Calculated properties

CoNi2 (P-3m1), (0001) surface, 12.0 Å film by SevenNet-0 (machine-learned potential) -> surface formation energy 1.6 J/m²
chalcopyrite AlCuSe2 (110), thickness t = 6.0 Å by PBE -> surface formation energy 0.3 J/m²
ordered Mg0.75Zn0.25O (11-20) (R-3m), thickness t = 4.5 Å by PBEsol -> surface formation energy 2.2 J/m²
VSiC2 (11-20) (R3m), thickness t = 9.2 Å by PBEsol -> surface formation energy 2.3 J/m²
Pt-Zn-Al compound PtZnAl4 (I422), (100)-oriented surface, thickness t = 12.3 Å by LDA -> surface formation energy 1.3 J/m²
LaYO3 (lanthanum yttrium oxide) (P-3m1), (11-20)-oriented surface, thickness t = 5.7 Å by PET-OMAD-S (machine-learned potential) -> surface formation energy 1.1 J/m²
CrN (chromium nitride) (P-6m2), (11-20)-oriented surface, thickness t = 5.3 Å by PET-OMat-S (machine-learned potential) -> surface formation energy 2.5 J/m²
Sr2N (strontium nitride) (R-3m), (11-20)-oriented surface, thickness t = 7.6 Å by PBEsol -> surface formation energy 0.6 J/m²